{"compound": "Ni₂Al₃", "space_group": "P-3m1", "system": "vacancy-assisted Li migration, substitutional on the Ni site, paired with a Ni vacancy, chemical potentials limited by the elemental phases or spontaneous vacancy formation, competing compounds neglected", "method": "RPBE on r2SCAN geometries", "remark": "the same calculation in r2SCAN missed its lab check; the whole cell distorts, so it may depend on the cell's size; diffusion in real samples may be far faster", "activation energy of diffusion with equilibrium vacancies, Ni-rich [eV]": 4.17, "activation energy of diffusion with equilibrium vacancies, Al-rich [eV]": 2.68}